Simulation summary

When Sn2Si2CGe3 [No. 38] ([001] axis strained uniaxially by -4.5%) is calculated with r²SCAN (remark: doubtful: the k-mesh, or the interpolation on it, may be too coarse), the density of states within about 0.2 eV of the Fermi energy is 0.133 states/eV per atom.
When AuPd [No. 141] is calculated with HSE, the density of states within about 0.2 eV of the Fermi energy is 0.214 states/eV per atom.
We ran HSE on BaCu4As2 [No. 65] (+2.4% (100) biaxial strain, out-of-plane dimension fixed) and found that its density of states within about 0.2 eV of the Fermi energy is 0.266 states/eV per atom and its average in-plane normal stress (+ tensile, − compressive) is 3.198 GPa.
We ran LDA on WRuCoCu [No. 47] and found that its density of states within about 0.2 eV of the Fermi energy is 0.485 states/eV per atom and its avg. Fermi velocity vF is 3.279 10⁵ m/s.
When ordered AlP0.75As0.25 [No. 166] is calculated with GGA-PBEsol, the density of states within about 0.2 eV of the Fermi energy is 0.301 states/eV per atom.
We ran r²SCAN+D3(BJ) on H-phase Ti2AlN and found that its density of states within about 0.2 eV of the Fermi energy is 0.445 states/eV per atom.
When MgPt2Al [No. 139] (using the MgPt2In cell parameters) is calculated with optB88-vdW, the density of states within about 0.2 eV of the Fermi energy is 0.264 states/eV per atom and the avg. Fermi velocity vF is 9.574 10⁵ m/s.
We ran vdW-DF3-opt2 on Hf3S3Se2Te [P3m1] and found that its density of states within about 0.2 eV of the Fermi energy is 0.201 states/eV per atom.
We ran optB88-vdW on Ag3Te2 [P4mm] and found that its density of states within about 0.2 eV of the Fermi energy is 0.538 states/eV per atom.
We ran HSEsol on Bi3Sb2Se [No. 164] and found that its density of states within about 0.2 eV of the Fermi energy is 0.545 states/eV per atom.
We ran GGA-PBEsol on Ti2WNi [No. 123] and found that its density of states within about 0.2 eV of the Fermi energy is 0.905 states/eV per atom, its avg. Fermi velocity vF is 3.320 10⁵ m/s, its Voigt–Reuss–Hill shear modulus is 60.57 GPa, its VRH-averaged elastic modulus E is 163.8 GPa, its elastic tensor component C11 is 257.1 GPa and its elastic tensor component C12 is 182.0 GPa.
When Ti2RhPtAl2 [No. 187] is calculated with WC, the density of states within about 0.2 eV of the Fermi energy is 0.564 states/eV per atom.